crystal	space group	system	theory	E_bind ((Nb_Hf-Sc_Hf)¹⁺ from Nb_Hf¹⁺ + Sc_Hf⁰, energy released on pairing) [eV]	E_bind ((Nb_Hf-Sc_Hf)⁰ from Nb_Hf¹⁺ + Sc_Hf¹⁻, energy released on pairing) [eV]	E_bind ((Nb_Hf-Sc_Hf)¹⁻ from Nb_Hf⁰ + Sc_Hf¹⁻, energy released on pairing) [eV]	E_bind ((Nb_Hf-Sc_Hf)²⁻ from Nb_Hf¹⁻ + Sc_Hf¹⁻, energy released on pairing) [eV]
monoclinic HfO₂	P2₁/c	Nb replacing Hf next to Sc replacing Hf (Nb_Hf–Sc_Hf)	HSE06 hybrid DFT	0.10	0.30	0.05	-0.17